{"compound": "Cs2Pd2CoS4 (cesium palladium cobalt sulfide)", "space_group": "No. 69", "method": "DFT-PBEsol", "Hill-averaged shear modulus G_H [GPa]": 8.27, "E_VRH [GPa]": 22.28, "largest local spin magnetic moment μ_spin [Bohr magnetons]": 0.934, "Voigt-Reuss-Hill Poisson ratio ν_VRH": 0.347, "longitudinal acoustic velocity (polycrystalline average) [km/s]": 2.696, "S-wave velocity of the polycrystalline material [km/s]": 1.303}